First-principles data

Calculations on thorium trichloride (ThCl3) (space group No. 176) with r2SCAN+rVV10 yield a ρ_calc of 5.38 g/cm3 and a crystal binding energy relative to isolated atoms of 4.94 eV atom⁻¹.

Calculations on titanium monotelluride (TiTe) (space group No. 194) with r2SCAN+rVV10 yield a ρ_calc of 6.42 g/cm3, a decomposition energy ΔEd (compound minus competing phases) of 44 meV atom⁻¹, a crystal binding energy relative to isolated atoms of 4.49 eV atom⁻¹ and an electronic DOS g(EF) of 0.42 per eV per atom.

Calculations on CdPbSbTl (space group No. 129) with r²SCAN yield a ρ_calc of 8.83 g/cm3, a decomposition energy ΔEd (compound minus competing phases) of 127 meV atom⁻¹, a crystal binding energy relative to isolated atoms of 2.09 eV atom⁻¹ and an electronic DOS g(EF) of 0.50 per eV per atom.

Calculations on AcSbTe2 (space group No. 38) with rev-vdW-DF2 yield a ρ_calc of 7.32 g/cm3, a decomposition energy ΔEd (compound minus competing phases) of 180 meV atom⁻¹ and an electronic DOS g(EF) of 0.47 per eV per atom.